Calculated properties

- Pd6CaAs4 [P-6m2], V_Ca× defect: r2SCAN change of the net moment by a vacancy 0.00 μB
- V7In24SbO56 [Fmm2]: HSE06 calculated band gap with spin-orbit coupling 2.84 eV
- CdW31 [Fm-3m]: r2SCAN volume 16.0 Å³ per atom
- Pt3Ru [P4/mmm]: r2SCAN shear modulus 109 GPa, Young's modulus 291 GPa
- MoSr3O6 [R-3], Ag_Sr defect: r2SCAN, against HSE06's band edges defect's donor level, below the conduction-band bottom 2.54 eV, defect's acceptor level, above the valence-band top 1.77 eV, defect's deepest level, from the nearer band edge 1.77 eV
- Bi8Ga15IrP8 [C2]: r2SCAN+rVV10 shear modulus 28 GPa, Young's modulus 74 GPa
- Bi2Mg2Yb [P-3m1]: r2SCAN+rVV10 density 7.27 g/cm³, energy above competing phases -82 meV/atom, cohesive energy 2.84 eV/atom
- WP2 [Cmc21], He_i defect: r2SCAN (remark: in a cell of 12 atoms) binding energy of one added He atom -3.07 eV, volume that one added He atom takes up 5.9 Å³